1. S replacing Ru at the coincidence interface of RuAl(110) with O-terminated α-quartz SiO₂(0001), optimal segregation site, A = 1.26 nm² per solute, coincidence lattice of 10:6 surface meshes, azimuthal rotation 0°, SiO₂ strained by 1.1% and -1%: DFT-r2SCAN (remark: an idealized interface, with no sites tried inside the SiO2; the partner has distorted; may not be fully relaxed; the host has moments that may be an artifact; the interface was relaxed in a higher electronic state) shortest S-Ru distance from the solute 2.26 Å, shortest S-Al distance from the solute 2.45 Å, shortest S-O distance from the solute 2.79 Å, Bader charge of the S solute -1.00 e, Voronoi volume of the S solute 16.5 Å³